Crystal & Symmetry & Functional & Theoretical minimum direct band gap [eV] \\
\hline
rhombohedral H4GeNCl3 & R3 & r2SCAN+rVV10 & 2.686 \\